{"formula": "Cr₂Sb₂O₁₁", "sg": "R32", "xc": "HSE06+D3", "scattering efficiency of the strongest Raman line above 50 cm⁻¹ in HSE06 [10⁻⁹ per cm and steradian]": 218.2, "scattering efficiency of all the Raman lines above 50 cm⁻¹, longitudinal ones aside, in HSE06 [10⁻⁹ per cm and steradian]": 1216.2, "share of the strongest Raman line in the spectrum's area, in HSE06 [%]": 18, "highest vibration at Γ, without the longitudinal shift, in HSE06 [cm⁻¹]": 1150}